When OsFeC$_8$O$_8$ (space group No. 12) is calculated with hybrid DFT (HSE06) (remark: doubtful: it includes the strain energy of another functional's geometry), the mixing enthalpy with respect to Ibam OsC$_4$O$_4$ and Ibam FeC$_4$O$_4$ is -0.462 meV per atom.